First-principles data

When C₆H₆ClN (space group P2₁/c) is calculated with r2SCAN+rVV10, the effective mass of electrons is 7.40 m_e.

We ran r²SCAN on Sc₃YC₂Te₂ (space group P3m1) and found that its real permittivity ε′ at 633 nm is 11 and its ε″(633 nm) is 11.